DFT results

amorphous phase of Hf2Si2O5N2, one He atom, at one cell's bottleneck, in a ring of 2 Hf, 2 Si, 2 N and 2 O atoms, centred 1.84 Å from the nearest atom of the undisturbed glass, closest contact He to O 2.06 Å
functional: PBE0-D3(BJ) on r2SCAN+rVV10 geometries
remark: not checked against measurements; a learned potential made the glass; a structure isn't fully relaxed
ETS − E_min for diffusion (TS: highest point of the easiest path through the glass, min: lowest-energy site): 1.57 eV

amorphous phase of Nb2O5, one H2O molecule, at the migration bottleneck of one glass model, centred 1.68 Å from the nearest atom before gas insertion, tightest contact 1.69 Å from guest H to host O
functional: PBE0-D3(BJ) on r2SCAN+rVV10 geometries
remark: not checked against measurements; a learned potential made the glass; bonds of the glass change; for the intact gas, which may also react with the glass; what the saddle joins is unconfirmed; the barrier is only a lower bound for its path; one of the path's saddles is unconfirmed, so the barrier may be too low; a lower path may be missing; counted from a lower form of the glass
ETS − E_min for diffusion (TS: highest point of the easiest path through the glass, min: lowest-energy site): 1.78 eV

amorphous phase of GeSe2, one HCl molecule, at the migration bottleneck of one glass model, centred 1.69 Å from the nearest atom before gas insertion, tightest contact 2.20 Å from guest H to host Se
functional: rev-vdW-DF2 on r2SCAN+rVV10 geometries
remark: not checked against measurements; a learned potential made the glass; the gas only turns or shifts at the saddle; the barrier is only a lower bound for its path; a lower path may be missing; counted from a lower form of the glass; the top is approximate, as no saddle converged
ETS − E_min for diffusion (TS: highest point of the easiest path through the glass, min: lowest-energy site): 1.10 eV